Calculated properties

Formula, Case, Method, Remark, TS energy relative to separated reactants [eV], ΔE‡ (from the adsorbed state) [eV]
clean (0001) facet of Ru, "reaction [C4H10O3P]H* + Hf(NMe2)4 → [C4H10O3P]Hf(NMe2)3* + HNMe2 (Hf(NMe2)4 = tetrakis(dimethylamido)hafnium) at a full inhibitor layer of butylphosphonic acid (bound by BuPO3H2 → PC4H10O3* + ½ H2; 5.7 per nm²), less one molecule per cell,, supercell area of 1.57 nm²", optB88-vdW//r2SCAN+rVV10, "not checked against measurements; a lower path may exist; an inhibitor lifts off the surface, over an unknown barrier; from a constrained structure, not a true saddle; the reference layer relaxed to a lower form", 0.10, 0.95